DFT results

Q: What does WC give for cobalt replacing copper (CoCu) in Cu2Th in P6/mmm, hexagonal (x_Co = 16.7%)?
A: The mean density of states in a window of roughly ±0.4 eV centred on EF is 0.784 states/eV per atom.

Q: What does rev-vdW-DF2 give for MoOSe in P213, cubic (remark: doubtful: the average over energy may be far from the value at the Fermi level itself, and can even change the other way)?
A: The mean density of states in a window of roughly ±0.4 eV centred on EF is 0.862 states/eV per atom.

Q: What does r2SCAN give for arsenic replacing phosphorus (AsP) in Ir2BaP2 in I4/mmm, tetragonal (x_As = 25%)?
A: The mean density of states in a window of roughly ±0.4 eV centred on EF is 0.399 states/eV per atom.

Task: estimate the PBE result for carbon replacing nitrogen (CN) in TiHfBN in R3m, rhombohedral (x_C = 25%).
Answer: mean density of states in a window of roughly ±0.4 eV centred on EF 0.274 states/eV per atom

Task: estimate the r²SCAN+rVV10 result for a (11-20)-oriented surface of PtAs in P63/mmc, hexagonal (7.8 Å thin film) (remark: doubtful).
Answer: mean density of states in a window of roughly ±0.4 eV centred on EF 0.355 states/eV per atom

Task: estimate the PBE result for a 2D slab of HfWSTe3.
Answer: mean density of states in a window of roughly ±0.4 eV centred on EF 0.508 states/eV per atom

Q: What does rSCAN give for Al4RhCo3 in Im-3m, cubic?
A: The mean density of states in a window of roughly ±0.4 eV centred on EF is 0.372 states/eV per atom.

Task: estimate the LDA result for Si6C5Ge in Pmm2, orthorhombic.
Answer: mean density of states in a window of roughly ±0.4 eV centred on EF 0.080 states/eV per atom

Task: estimate the PBE result for a (010)-oriented surface of AlAu in P21/m, monoclinic (7.0 Å thin film).
Answer: mean density of states in a window of roughly ±0.4 eV centred on EF 0.335 states/eV per atom

Task: estimate the PBE result for ZrVTeS7 in P1.
Answer: mean density of states in a window of roughly ±0.4 eV centred on EF 0.341 states/eV per atom and ΔE_mix vs. P422 ZrVTe8 and P422 ZrVS8 16.21 meV per atom

Q: What does r²SCAN+D3(BJ) give for arsenic replacing nitrogen (AsN) (next to 6 Ta) in WTaN2 in Pmm2, orthorhombic (sublattice concentration 1/12)?
A: The mean density of states in a window of roughly ±0.4 eV centred on EF is 0.362 states/eV per atom.

Task: estimate the PBEsol result for lead replacing silver (PbAg) in SnAlLi5Ag in R3m, rhombohedral (sublattice concentration 1/4).
Answer: mean density of states in a window of roughly ±0.4 eV centred on EF 0.310 states/eV per atom

Q: What does LDA (VWN) give for magnesium silver antimonide (MgAgSb) in F-43m, cubic?
A: The mean density of states in a window of roughly ±0.4 eV centred on EF is 0.162 states/eV per atom.

Task: estimate the rSCAN result for Ti substituting for Nb in Ta2NbC3 in C2/m (1 in 5).
Answer: mean density of states in a window of roughly ±0.4 eV centred on EF 0.315 states/eV per atom

Q: What does rVV10 give for Sn2SbGaTe5 in P3m1?
A: The mean density of states in a window of roughly ±0.4 eV centred on EF is 0.431 states/eV per atom.

Q: What does rSCAN give for hexagonal hafnium diboride?
A: The mean density of states in a window of roughly ±0.4 eV centred on EF is 0.095 states/eV per atom.

Task: estimate the rev-vdW-DF2 result for W2NbTaS8 in Pmm2, orthorhombic (remark: doubtful).
Answer: mean density of states in a window of roughly ±0.4 eV centred on EF 0.337 states/eV per atom

Q: What does PBE give for alpha-tantalum?
A: The mean density of states in a window of roughly ±0.4 eV centred on EF is 1.315 states/eV per atom.

Task: estimate the PBE result for neutral nickel on the silicon site (Ni(Si)) (site 2 of 2) in G-phase Ni16V6Si7 (supercell of 29 atoms).
Answer: mean density of states in a window of roughly ±0.4 eV centred on EF 0.988 states/eV per atom, DOS spin polarization near EF 23.00 %, total spin magnetic moment of the cell 6.131 μB and highest spin magnetic moment among all atomic sites 0.777 μB

Task: estimate the PBE result for Si4GeC3 in P-43m, cubic (remark: doubtful).
Answer: mean density of states in a window of roughly ±0.4 eV centred on EF 0.116 states/eV per atom

Q: What does PBEsol give for a (11-20)-oriented surface of NiAs-type chromium monotelluride (4.0 Å thin film)?
A: The mean density of states in a window of roughly ±0.4 eV centred on EF is 0.882 states/eV per atom, the DOS spin polarization near EF is 26.63 % and the highest spin magnetic moment among all atomic sites is 3.121 μB.

Q: What does GFN1-xTB (tight binding) give for ZrWS4 in P-6m2, hexagonal (remark: doubtful: it relaxed to a cell whose proportions differ from the given one's by over 8%)?
A: The mean density of states in a window of roughly ±0.4 eV centred on EF is 0.309 states/eV per atom.

Q: What does r2SCAN give for CdO in P42/mmc?
A: The mean density of states in a window of roughly ±0.4 eV centred on EF is 0.073 states/eV per atom.

Task: estimate the PBE result for neutral tellurium on the platinum site (TePt) in PtSeTe in P3m1, trigonal (supercell of 27 atoms).
Answer: mean density of states in a window of roughly ±0.4 eV centred on EF 0.383 states/eV per atom